Simulation summary

| compound | system | method | remark | highest occupied eigenvalue aligned to the electrostatic vacuum potential on the atom's side [eV] | LUMO level, with the atom-side vacuum level as zero [eV] |
|---|---|---|---|---|---|
| isolated K atom on a suspended pristine 1H-MoSe₂ monolayer | adsorption geometry, 81-atom sheet under periodic boundary conditions | r2SCAN+rVV10 | the spin state depends on the k-mesh | -3.12 | -3.03 |
| single Cu adatom on free-standing pristine monolayer 1H-MoS₂ under 6% biaxial tensile strain | adsorption geometry, 81-atom sheet under periodic boundary conditions | HSE06+rVV10 on r2SCAN+rVV10 geometries | the spin state depends on the k-mesh | -5.47 | -5.02 |
| single Rh atom on freestanding monolayer 1H-MoSe₂ with one Mo and its six coordinating Se atoms removed | adsorption geometry, 74-atom sheet under periodic boundary conditions | HSE06+rVV10 on r2SCAN+rVV10 geometries | - | -5.52 | -4.76 |
| isolated Sn atom on substrate-free 1H-MoS₂ single layer with a same-side S vacancy pair on nearest-neighbour sites of the upper face | landing site when arriving from above, periodic 79-atom sheet | r2SCAN+rVV10 | - | -5.62 | -5.08 |
| one W atom on free-standing monolayer 1H-MoS2 with a vacancy of one Mo and all its six S neighbours | where it lands, in a periodic sheet of 74 atoms | HSE06+rVV10 on r2SCAN+rVV10 geometries | - | -6.08 | -5.35 |
| one rhenium atom on an unsupported, defect-free hexagonal bilayer of SiO₂ | adsorption geometry, 84-atom sheet under periodic boundary conditions | r2SCAN+rVV10 | - | -4.80 | -2.79 |
| one Zn atom on free-standing monolayer 1T-SnS2 with one S vacancy in the upper face | where it lands from above, in a periodic sheet of 47 atoms | r2SCAN+rVV10 | - | -5.74 | -4.94 |
| one Sn atom on free-standing monolayer h-BN with a divacancy | where it lands, in a periodic sheet of 70 atoms | HSE06+rVV10 on r2SCAN+rVV10 geometries | - | -5.94 | -2.34 |
| lone cadmium atom on a free-standing one-layer 1H-WS₂ membrane with one vacant S column (two S atoms missing) | adsorption geometry, 79-atom sheet under periodic boundary conditions | r2SCAN+rVV10 | - | -5.54 | -4.58 |
| one Mg atom on free-standing single-layer h-BN with a tetravacancy (one N and its three neighbours) where O replaces each of the 6 rim atoms | adsorption geometry, 68-atom sheet under periodic boundary conditions | HSE06+rVV10 on r2SCAN+rVV10 geometries | - | -4.38 | -1.28 |
| one Zn atom on free-standing pristine monolayer h-BN | where it lands, in a periodic sheet of 72 atoms | HSE06+rVV10 on r2SCAN+rVV10 geometries | - | -6.16 | -1.05 |
| Rh adatom on free-standing 1H-WS₂ monolayer with a W monovacancy | adsorption geometry, 80-atom sheet under periodic boundary conditions | r2SCAN+rVV10 | - | -5.26 | -4.89 |